Simulation summary

r2SCAN predicts that AcOCl (actinium oxychloride) (space group P4/nmm, no. 129) has a magnetic moment per atom of 0.00 μB/atom.
r2SCAN0 gives gahnite (zinc aluminate) a magnetic moment per atom of 0.00 μB/atom.